{"formula": "Ni diffusion along the Σ9 (114)[1-10] symmetric tilt grain boundary in bcc W", "xc": "r2SCAN", "remark": "this method missed its lab check", "Ni_W–V_W pair migration barrier along [1-10] [eV]": 2.02, "Ni_W–V_W pair migration barrier along [22-1] [eV]": 3.08, "migration energy of the Ni interstitial or interstitialcy along [1-10] [eV]": 1.85}